DFT results

| Formula | Space group | System | Functional | Remark | net magnetic moment μ [Bohr magnetons per atom] | experiment |
|---|---|---|---|---|---|---|
| MgV2Cl6 | C2/m | - | LDA | not the ground state | 0.67 | - |
| (101̄0)-oriented MnTiBa₂Se₆ surface | P3̄m1, no. 164 | 18.0 Å thin film | HSE06 | not the ground state | 0.30 | - |
| Ti2VSi3 | Amm2 | (010) surface, 3.7 Å film | PBEsol | doubtful | 0.01 | - |
| CrCoP | Pnma | (010) surface, 5.2 Å film | r²SCAN | - | 1.08 | - |
| (100)-oriented NbVO₄ surface | P4̄2₁m, no. 113 | 4.7 Å thin film | r²SCAN | - | 0.33 | - |
| (112̄0)-oriented AlCoIr₂ surface | P3m1, no. 156 | 6.8 Å thin film | PBEsol | - | 0.35 | - |
| NpOSe | P4/nmm, no. 129 | - | HSE06 | - | 1.00 | - |
| Al₂MnMo₃C₂ | Cm, no. 8 | - | BEEF-vdW | - | 0.24 | - |
| AuNi | - | (001) surface slab, around 14 Å in thickness | r²SCAN | - | 0.35 | - |
| (010)-oriented Zn₅Co₆Hf surface | Cmmm, no. 65 | 6.1 Å thin film | r²SCAN | - | 0.58 | - |
| MnCu3Al6 | P3m1 | (11-20) surface, 6.1 Å film | PBEsol | - | 0.29 | - |
| NiSeO3 | Pnma | (100) surface, 5.8 Å film | HISS | not the ground state | 0.40 | - |
| AuCu3-type In₃Tm | - | - | r²SCAN | - | 0.36 | - |
| (100)-oriented FeLaSi₂ surface | Cmcm, no. 63 | 10.3 Å thin film | PBEsol | - | 0.18 | - |
| Co2AgNi6Cu6 | Fmm2 | - | PBEsol | - | 0.41 | - |
| (001)-oriented SnNi₂Ce₂ surface | Immm, no. 71 | 3.9 Å thin film | r²SCAN | - | 0.40 | - |
| YTi2Ga2 | I4/mmm | - | HSE06 | - | 0.50 | - |
| NiCo₅Mn₄ | P4/mmm, no. 123 | - | BEEF-vdW | - | 1.81 | - |
| low-temperature chromium(III) iodide | - | - | HSE06+D3(BJ) | - | 0.75 | saturation moment per atom 0.775 μB (BiI3 type) |
| (010)-oriented Rh₆MnCr₅ surface | Cmmm, no. 65 | 11.3 Å thin film | PBEsol | not the ground state; doubtful | 0.52 | - |
| MnFeS2 | P-4m2 | sheet, 4 layers | rVV10 | doubtful | 0.25 | - |
| Pd3RhNi | Cm | - | optPBE-vdW | - | 0.51 | - |
| Fe₂Ti₃ZrAs₃ | Amm2, no. 38 | - | PBEsol | - | 0.24 | - |
| (101)-oriented Co₂Sr₃O₄Cl₂ surface | I4/mmm, no. 139 | 3.8 Å thin film | r2SCAN+rVV10 | - | 0.55 | - |
| BaVRuO6 | P312 | (11-20) surface, 7.7 Å film | r²SCAN | not the ground state | 0.11 | - |
| CoMgO₃ | R3̄, no. 148 | - | HSE06 | - | 0.20 | - |
| (100)-oriented PtFe₃ surface | I4/mmm, no. 139 | 7.3 Å thin film | HSE06 | doubtful: the run may have ended in a false, metastable or unconverged electronic or spin state | 2.45 | - |
| WFe₃ | Pm3̄m, no. 221 | - | HSE06 | - | 0.99 | - |
| Mn2AlSi | - | (100) film, about 8 Å thick (on the ordered crystal's own axes), with Zn for the outermost Al | PBEsol | - | 1.17 | - |
| CuNi | - | (001) surface slab, approximately 12 Å thick, with Ag on the outermost Cu sites | PBEsol | - | 0.13 | - |
| CoVSrP₂ | I4̄m2, no. 119 | - | r²SCAN | - | 0.41 | - |
| SnNiMn | P6₃/mmc, no. 194 | - | r2SCAN+rVV10 | - | 1.30 | - |